Simulation summary

[MACE-MPA-0 (machine-learned potential)] MoW4Nb (C2/m, No. 12), -3% uniaxial strain along [010]: total energy per atom referenced to zero strain = 15.19 meV atom⁻¹, σ_uniaxial (tensile > 0) = -9.942 GPa
[PBEsol] GaCuCl4 (I-4, No. 82), +2% biaxial strain in the (001) plane, other dimensions held: total energy per atom referenced to zero strain = 0.697 meV atom⁻¹, mean in-plane stress (negative in compression) = 0.208 GPa
[vdW-DF2] ordered In0.25Al0.75Sb (Pmm2, No. 25), +1.6% uniaxial strain along [100]: total energy per atom referenced to zero strain = 1.523 meV atom⁻¹, σ_uniaxial (tensile > 0) = 0.891 GPa
[BEEF-vdW] Cd4BeMgSe2Te4 (C2, No. 5), +2% uniaxial strain along [010], other dimensions held: total energy per atom referenced to zero strain = 1.614 meV atom⁻¹, σ_uniaxial (tensile > 0) = 0.985 GPa
[r²SCAN] Ta2BaAs2O11 (R-3m, No. 166), +2.4% biaxial strain in the (11-20) plane: total energy per atom referenced to zero strain = 7.951 meV atom⁻¹, mean in-plane stress (negative in compression) = 3.297 GPa
[rigid-ion Morse (force field)] CaGe4O9 (C2, No. 5), -1% biaxial strain in the (010) plane: total energy per atom referenced to zero strain = 1.781 meV atom⁻¹, mean in-plane stress (negative in compression) = -2.197 GPa
[vdW-DF] 2H-WS2, +1.5% biaxial strain in the (0001) plane: total energy per atom referenced to zero strain = 6.718 meV atom⁻¹, mean in-plane stress (negative in compression) = 3.595 GPa
[PBEsol] α-SnS (Pnma, No. 62), +3% biaxial strain in the (100) plane (remark: doubtful: it relaxed to a cell whose proportions differ from the given one's by over 8%): total energy per atom referenced to zero strain = 10.04 meV atom⁻¹, mean in-plane stress (negative in compression) = 2.246 GPa
[MACE-MPA-0+D3(BJ) (machine-learned potential)] ScSeF (C2/m), +2.25% biaxial strain in the (001) plane: total energy per atom referenced to zero strain = 7.222 meV atom⁻¹, mean in-plane stress (negative in compression) = 2.828 GPa
[LDA] AlB2N3 (I-4m2, No. 119), -0.5% biaxial strain in the (001) plane: total energy per atom referenced to zero strain = 0.732 meV atom⁻¹, mean in-plane stress (negative in compression) = -3.331 GPa
[LDA] SnZn2SiN4 (I-4, No. 82), -1% biaxial strain in the (001) plane: total energy per atom referenced to zero strain = 1.712 meV atom⁻¹, mean in-plane stress (negative in compression) = -2.443 GPa
[r²SCAN] In5AlP4As2 (P3m1), +1.6% biaxial strain in the (0001) plane: total energy per atom referenced to zero strain = 5.844 meV atom⁻¹, mean in-plane stress (negative in compression) = 2.222 GPa
[PBEsol] Cd2Si2PSbAs2 (C2, No. 5), +2% uniaxial strain along [010], other dimensions held: total energy per atom referenced to zero strain = 2.903 meV atom⁻¹, σ_uniaxial (tensile > 0) = 1.896 GPa
[WC] Al2In3P3As2 (Imm2, No. 44), -1% biaxial strain in the (001) plane: total energy per atom referenced to zero strain = 1.486 meV atom⁻¹, mean in-plane stress (negative in compression) = -0.970 GPa
[PBEsol] BeHg4Se5 (I-4), -1% biaxial strain in the (001) plane: total energy per atom referenced to zero strain = 0.847 meV atom⁻¹, mean in-plane stress (negative in compression) = -0.529 GPa
[vdW-DF-C09] RbCl2F (P4/mmm), -0.5% uniaxial strain along [100]: total energy per atom referenced to zero strain = 0.044 meV atom⁻¹, σ_uniaxial (tensile > 0) = -0.113 GPa